Formula & Space group & Case & lab value & Functional & Result \\
\hline
Li$_{5}$PO$_{5}$ & C2/m & - & - & HSE06 hybrid DFT & D$_{calc}$ 2.775 g/cm^3; avg. NN distance r$_{NN}$ 1.805 Å; lattice constant a 9.033 Å; unit-cell parameter b 3.770 Å; c-axis length 5.404 Å; cell angle beta (conventional cell) 108.7 ° \\
Al$_{2}$InLaO$_{6}$ & R32 & - & - & r2SCAN meta-GGA & mean atomic volume 10.5 Å^3/atom \\
silicon(IV) oxide & P6$_{3}$22 & - & SiO2 (amorphous): electron mass = 0.5 m_e (film, tunnelling effective mass, thermally grown thin oxide, Fowler-Nordheim tunnelling) & HSE06 hybrid DFT & effective mass of electrons 0.58 m_e \\
Ti2Cu2GeSiSb2 & P-4m2 & on the lattice of Zr2Cu2GeSiSb2 & - & DFT (PBEsol) & elastic stiffness constant C$_{33}$ 82.87 GPa; elastic stiffness constant C$_{44}$ 40.40 GPa; Poisson's ratio from the Hill-averaged bulk and shear moduli 0.286; isotropic aggregate V$_{P}$ 4.287 km s⁻¹; transverse wave speed c$_{T}$ in a polycrystalline solid 2.345 km s⁻¹; elastic-constant Debye temperature T$_{D}$ 297.6 K \\
ScMn2Al5 & I4/mmm & - & - & PBEsol+DMFT & largest paramagnetic-state d-shell local moment at long times 2.262 μB; largest unscreened (instantaneous) d-shell local moment 2.766 μB \\
ZrTaW2C4 & C2/m & at 4.5 GPa & - & MACE-MPA-0 (machine-learned potential) & mean atomic volume 11.1 Å^3/atom \\
ZnPt$_{2}$Fe & P4/mmm & +1.2% biaxial strain in the (001) plane & - & SOGGA & mean biaxial stress (tension positive) 3.069 GPa \\
Zn$_{2}$La$_{3}$N$_{3}$P$_{2}$ & I4/mmm & - & - & r2SCAN meta-GGA & D$_{calc}$ 6.351 g/cm^3; avg. NN distance r$_{NN}$ 2.170 Å; lattice constant a 3.896 Å; c-axis length 22.45 Å; average nearest-neighbor distance at the 4-coordinate Zn site 2.447 Å \\